Simulation summary

Crystal, Symmetry, System, Functional, Remark, Result
CuAu3, "I4/mmm, #139", "(1 0 0) surface plane, slab thickness = 5.9 Å", DFT-HSE06, doubtful, density of states N(E) averaged over approximately EF ± 0.2 eV 0.273 states/eV per atom
Cu2Pt, -, "film, in (001) orientation,, approximately 11 Å thick, with Ni on the outermost Cu sites", MS1, -, density of states N(E) averaged over approximately EF ± 0.2 eV 0.683 states/eV per atom; spin polarization around the Fermi energy -45.27 %; maximum local spin moment 1.329 μ_B